{"formula": "ordered Hf₀.₅Zr₀.₅O₂", "sg": "I4₁/a, no. 88", "xc": "PW91", "remark": "doubtful: it includes the strain energy of another functional's geometry", "formation energy [eV atom⁻¹]": -3.6}
{"formula": "BN", "sg": "P-6m2, no. 187", "case": "isolated sheet, 1 ML", "xc": "HSE06", "E_vac − E_CBM [eV]": 1.0, "lab value": "BN (cubic, F-43m): electron affinity = -0.3 eV"}